{"formula": "W in place of one Ti atom 4.2 Å below the Si-terminated C49-TiSi2(021) surface", "case": "axes a < c < b", "xc": "rev-vdW-DF2", "remark": "the real surface would probably be partly covered by its own adatoms", "W z-coordinate relative to the top atoms of the clean slab (positive towards vacuum) [Å]": -4.21, "Δr(W) relative to the lattice site [Å]": 0.06, "nearest-neighbor W–Si distance [Å]": 2.58, "q_Bader(W) [e]": 0.18, "largest atomic displacement in the host lattice [Å]": 0.11}
{"formula": "W in place of one Ru atom 0.3 Å below the Ru(10-11) surface", "xc": "rev-vdW-DF2", "W z-coordinate relative to the top atoms of the clean slab (positive towards vacuum) [Å]": -0.27, "Δr(W) relative to the lattice site [Å]": 0.04, "nearest-neighbor W–Ru distance [Å]": 2.63, "q_Bader(W) [e]": 0.68, "largest atomic displacement in the host lattice [Å]": 0.03}